Simulation summary

monolayer phosphorene on HfN(100) / r2SCAN+rVV10 with HSE06 band edges (remark: this method failed a lab check: a barrier's change between two contacts, against spectra) / n-SBH 0.15 eV / p-SBH 1.368 eV
MgAg on GaN(000-1) / r2SCAN with HSE06 band edges (remark: this method failed its lab check) / n-SBH 0.06 eV / p-SBH 3.09 eV